Crystal  System  Method  Remark  E$_{seg}$ vs. substitutional solute in bulk Cu (E$_{seg}$ < 0: segregation favored) [eV]
Mn solute atom at the [1-10]-axis Σ11 symmetric tilt CSL boundary on the (113) plane of fcc Cu  segregation site: most open Cu, boundary area per solute atom = 0.85 nm²  r2SCAN meta-GGA  this method missed its lab check  -0.13